Calculated properties

## CH3CH2OH* → CH2CH2OH* + H* on Mo(110) precovered with 1.7 C6H6/nm², surface cell area 1.75 nm²
RPBE//rev-vdW-DF2 results
remark: any barrier to entering the layer is left out
apparent activation energy relative to the gas-phase reactant: 1.05 eV